At the DFT-LDA level, a sheet of TiS2 shows an electron affinity of 6.23 eV.